optPBE-vdW predicts that a S_P center (next to 2 Al and 2 In) in In4Al2N3P3 in Cm, No. 8 (substitution level 1/9) (remark: doubtful: it includes the strain energy of another functional's geometry) has a substitution energy of -1.49 eV.
r2SCAN gives intermetallic CoCu8 in I4/mmm, No. 139 an energy of formation of 0.05 eV/atom.
PBEsol predicts that a V_Cd⁰ center (site 3 of 6) in Cd6S5Se in Cm, No. 8 (36-atom supercell) (remark: doubtful) has a net spin moment of the cell of 0.357 μB and a largest spin moment on one atom of 0.050 μB.
MS2 gives a (100)-oriented Al5P2AsSb2 surface in Imm2, No. 44 (film thickness 6.1 Å) an electron affinity of 5.00 eV.
r2SCAN predicts that a neutral N vacancy (site 3 of 5) in Ga8N7P in Cm (32-atom cell, from the pure elements) has a defect formation energy of 3.41 eV.
PBEsol gives the (001) facet of BaCdS2 (barium cadmium sulfide) in Pnma, No. 62 (film thickness 6.9 Å) a computed band gap of 2.22 eV.
r2SCAN gives Ge substituting for Al (8-fold site) in TiIr2RhAl4 in R-3m (1 in 16) (remark: not the ground state) a lattice constant a of 4.255 Å, a lattice constant c of 21.62 Å, a mean distance from the doped site to its 8 nearest neighbours of 2.583 Å and a change in volume per atom of 1.457 %.
PBEsol predicts that a Cu_i⁰ center in CaInAlF6 (calcium indium aluminum fluoride) in P312, No. 149 (27-atom supercell, referenced to the pure elements) has a defect formation energy of 3.07 eV.
HSE06 gives a V_Sb⁰ center (site 2 of 2) in InAl4As3Sb2 in Cm, No. 8 (30-atom supercell) (remark: doubtful) a computed widest gap near the Fermi level of 0.351 eV.
LDA predicts that a 2D slab of TeSe2 in C2, No. 5 (2L) has an electron affinity of 4.11 eV.
r2SCAN predicts that a Ge_Si⁰ center (site 3 of 5) in Sn3Ge4Si5 in Pm, No. 6 (24-atom supercell, referenced to the pure elements) has a defect formation energy of -0.08 eV.
v2-sregTM predicts that a (100)-oriented Cs2TeCl4Br2 surface in I4/mmm, No. 139 (film thickness 15.1 Å) has a computed band gap of 2.62 eV.
r2SCAN+D3(BJ) predicts that a 2D slab of CoAsO4 in C2/m, No. 12 (2L) has a cleavage energy of 0.36 J/m2.
PET-OMat-S (machine-learned potential) predicts that an Al_Ni center in intermetallic TiNiAg in I4mm, No. 107 (substitution level 1/9) has a substitution energy of 0.44 eV.
LDA predicts that a (110)-oriented intermetallic Ba5Ga surface in P4/mmm, No. 123 (film thickness 5.8 Å) has a work function of 1.07 eV.
PBEsol gives a neutral Se vacancy (site 2 of 3) in Sn2Ge3S2Se3 in Cm (30-atom cell) a mean outward shift of the defect site's first shell of neighbours of -0.224 Å and a largest shift of a host atom of 1.337 Å.